DFT results

Calculations on V5FeRu6 in Cmmm, #65 with r²SCAN yield an electrons per atom (filled shells, V 3d) of 3.8, a band centre from the Fermi level (filled shells, V 3d) of -2.78 eV, an electrons per atom (filled shells, Fe 3d) of 6.4, a band centre from the Fermi level (filled shells, Fe 3d) of -3.79 eV, an electrons per atom (filled shells, Ru 4d) of 7.3 and a band centre from the Fermi level (filled shells, Ru 4d) of -3.48 eV.

Calculations on Na4Ce3MnS8 in R-3m, #166 with r²SCAN yield an electrons per atom (filled shells, Ce 5d) of 1.9, an electrons per atom (filled shells, Ce 4f) of 1.1, a band centre from the Fermi level (filled shells, Ce 4f) of -0.74 eV, an electrons per atom (filled shells, Mn 3d) of 5.3, a band centre from the Fermi level (filled shells, Mn 3d) of -3.18 eV and an electrons per atom (filled shells, S 3p) of 4.8.

Calculations on Rb2BaHg2Se4 in C2/m with r2SCAN+rVV10 yield an electrons per atom (filled shells, Se 4p) of 5.1 and a band centre from the valence band top (filled shells, Se 4p) of -1.45 eV.

Calculations on ZrZnGa in P63/mmc, #194 with r²SCAN yield an electrons per atom (filled shells, Ga 4p) of 2.9 and a band centre from the Fermi level (filled shells, Ga 4p) of -2.90 eV.

Calculations on ScPd7Sb2 in I4/mmm, #139 with r²SCAN yield an electrons per atom (filled shells, Sc 3d) of 1.7, a band centre from the Fermi level (filled shells, Sc 3d) of -2.77 eV, an electrons per atom (filled shells, Pd 4d) of 9.3, a band centre from the Fermi level (filled shells, Pd 4d) of -3.20 eV, an electrons per atom (filled shells, Sb 5s) of 1.6 and a band centre from the Fermi level (filled shells, Sb 5s) of -10.19 eV.

With r2SCAN+rVV10, we obtain for La4Bi2Sb in I-42d, #122 an electrons per atom (filled shells, La 5d) of 2.1, a band centre from the Fermi level (filled shells, La 5d) of -2.05 eV, an electrons per atom (filled shells, La 4f) of 0.1, a band centre from the Fermi level (filled shells, La 4f) of -1.66 eV, an electrons per atom (filled shells, Bi 6s) of 1.6 and a band centre from the Fermi level (filled shells, Bi 6s) of -10.92 eV.

Calculations on BaSr3Pd in P-1, #2 with r2SCAN+rVV10 yield an electrons per atom (filled shells, Ba 5p) of 6.0, a band centre from the Fermi level (filled shells, Ba 5p) of -14.53 eV, an electrons per atom (filled shells, Pd 4d) of 9.7 and a band centre from the Fermi level (filled shells, Pd 4d) of -3.07 eV.

With r2SCAN+U+rVV10, we obtain for K2MoBr5Cl in C2 an electrons per atom (filled shells, Cl 3p) of 5.4 and a band centre from the valence band top (filled shells, Cl 3p) of -2.35 eV.

With r²SCAN, we obtain for BaRh2(P2O7)2 in P-1 an electrons per atom (filled shells, O 2p) of 5.0 and a band centre from the valence band top (filled shells, O 2p) of -4.50 eV.

With r²SCAN, we obtain for TmZrSb in I4/mmm an electrons per atom (filled shells, Sb 5p) of 3.7 and a band centre from the Fermi level (filled shells, Sb 5p) of -3.39 eV.

With r²SCAN, we obtain for NaSr2NpO6 in P21/c, #14 an electrons per atom (filled shells, Np 6d) of 1.8, a band centre from the valence band top (filled shells, Np 6d) of -3.07 eV, an electrons per atom (filled shells, Np 5f) of 3.5, a band centre from the valence band top (filled shells, Np 5f) of -1.88 eV, an electrons per atom (filled shells, O 2p) of 4.8 and a band centre from the valence band top (filled shells, O 2p) of -1.77 eV.

Calculations on Na3NpTi2S6 in C2/m, #12 with r²SCAN yield an electrons per atom (filled shells, Np 6d) of 2.3, an electrons per atom (filled shells, Np 5f) of 4.1, a band centre from the Fermi level (filled shells, Np 5f) of -1.30 eV, an electrons per atom (filled shells, Ti 3d) of 2.6, a band centre from the Fermi level (filled shells, Ti 3d) of -2.67 eV and an electrons per atom (filled shells, S 3p) of 4.8.

Calculations on K2TaPN4 in I-4, #82 with r²SCAN yield an electrons per atom (filled shells, N 2p) of 4.4 and a band centre from the valence band top (filled shells, N 2p) of -2.97 eV.

Calculations on Ta2Nb5Ga in I4/mmm, #139 with r²SCAN yield an electrons per atom (filled shells, Ta 5d) of 3.9, a band centre from the Fermi level (filled shells, Ta 5d) of -1.82 eV, an electrons per atom (filled shells, Nb 4d) of 4.3, a band centre from the Fermi level (filled shells, Nb 4d) of -1.81 eV, an electrons per atom (filled shells, Ga 4s) of 1.1 and a band centre from the Fermi level (filled shells, Ga 4s) of -7.03 eV.

Calculations on Y3CuZn in Cmcm with r²SCAN yield an electrons per atom (filled shells, Y 4d) of 2.3, a band centre from the Fermi level (filled shells, Y 4d) of -1.55 eV, an electrons per atom (filled shells, Cu 3d) of 9.7, a band centre from the Fermi level (filled shells, Cu 3d) of -3.08 eV, an electrons per atom (filled shells, Zn 3d) of 9.9 and a band centre from the Fermi level (filled shells, Zn 3d) of -7.31 eV.

With r2SCAN+U, we obtain for Ni2CoTeO6 in R3 an electrons per atom (filled shells, Ni 3d) of 8.2, a band centre from the valence band top (filled shells, Ni 3d) of -2.69 eV, an electrons per atom (filled shells, Co 3d) of 7.2, a band centre from the valence band top (filled shells, Co 3d) of -2.49 eV, an electrons per atom (filled shells, Te 5s) of 0.7 and a band centre from the valence band top (filled shells, Te 5s) of -10.21 eV.

With r²SCAN, we obtain for Mg5MnAg6 in Immm an electrons per atom (filled shells, Mn 3d) of 5.5, a band centre from the Fermi level (filled shells, Mn 3d) of -3.62 eV, an electrons per atom (filled shells, Ag 4d) of 9.9 and a band centre from the Fermi level (filled shells, Ag 4d) of -5.37 eV.

With r²SCAN, we obtain for Sc6RhSn2 in P-62m, #189 an electrons per atom (filled shells, Sn 5p) of 3.4 and a band centre from the Fermi level (filled shells, Sn 5p) of -2.52 eV.

Calculations on Cs2U2ZrSe6 in C2/m with r2SCAN+rVV10 yield an electrons per atom (filled shells, Cs 5p) of 6.0, a band centre from the Fermi level (filled shells, Cs 5p) of -9.97 eV, an electrons per atom (filled shells, U 6d) of 2.1, an electrons per atom (filled shells, U 5f) of 3.1, a band centre from the Fermi level (filled shells, U 5f) of -0.67 eV and an electrons per atom (filled shells, Zr 4d) of 2.6.

Calculations on Cr2ZrSbO8 in Cmmm with r2SCAN+U yield an electrons per atom (filled shells, Sb 5p) of 1.0, a band centre from the Fermi level (filled shells, Sb 5p) of -5.72 eV, an electrons per atom (filled shells, O 2p) of 5.0 and a band centre from the Fermi level (filled shells, O 2p) of -3.37 eV.

Calculations on Cu2PdSiTe4 in I-42m, #121 with r2SCAN+rVV10 yield an electrons per atom (filled shells, Cu 3d) of 9.8, a band centre from the Fermi level (filled shells, Cu 3d) of -2.76 eV, an electrons per atom (filled shells, Pd 4d) of 9.3, a band centre from the Fermi level (filled shells, Pd 4d) of -2.65 eV, an electrons per atom (filled shells, Si 3p) of 2.5 and an electrons per atom (filled shells, Te 5s) of 1.8.

With r²SCAN, we obtain for BaRu2Ga2C in P4/mmm, #123 an electrons per atom (filled shells, Ba 5p) of 5.9, a band centre from the Fermi level (filled shells, Ba 5p) of -13.35 eV, an electrons per atom (filled shells, Ru 4d) of 7.2, a band centre from the Fermi level (filled shells, Ru 4d) of -2.80 eV, an electrons per atom (filled shells, Ga 4s) of 1.3 and a band centre from the Fermi level (filled shells, Ga 4s) of -6.55 eV.

Calculations on Rb8Tl11 in R-3c, #167 with r²SCAN yield an electrons per atom (filled shells, Rb 4p) of 6.0, a band centre from the Fermi level (filled shells, Rb 4p) of -13.35 eV, an electrons per atom (filled shells, Tl 6s) of 1.5, a band centre from the Fermi level (filled shells, Tl 6s) of -6.23 eV, an electrons per atom (filled shells, Tl 6p) of 1.9 and a band centre from the Fermi level (filled shells, Tl 6p) of -2.29 eV.

Calculations on Rb2NaBr3 in C2/c, #15 with r2SCAN+rVV10 yield an electrons per atom (filled shells, Rb 4p) of 6.0, a band centre from the valence band top (filled shells, Rb 4p) of -8.84 eV, an electrons per atom (filled shells, Br 4p) of 5.8 and a band centre from the valence band top (filled shells, Br 4p) of -0.61 eV.